orthorhombic potassium trithionate (Pnma, no. 62) by r²SCAN -> potassium 3p occupation number per atom 6.0, centre of gravity of the occupied K 3p states with respect to the top of the valence band -11.79 eV, sulfur 3p occupation number per atom 2.4, centre of gravity of the occupied S 3p states with respect to the top of the valence band -4.25 eV, oxygen 2p occupation number per atom 4.9, centre of gravity of the occupied O 2p states with respect to the top of the valence band -3.53 eV
cubic La4Rh7P6 (Im-3m, no. 229) by r²SCAN -> free-carrier plasma frequency 2.10 eV, r.m.s. Fermi speed 2.45 ×10⁵ m/s, ρ0λ product 30.0 ×10⁻¹⁶ Ω m², transport spin polarization -4 %